{"formula": "gallium monoarsenide (GaAs)", "case": "As vacancy defect next to the H interstitial, charge +1, spin 1/2, about Cs symmetry", "xc": "HSE06", "remark": "this charge is never the stable one", "net spin on all the As atoms [electrons]": 0.28, "net spin on all the Ga atoms [electrons]": 0.62, "net spin on all the H atoms [electrons]": 0.10}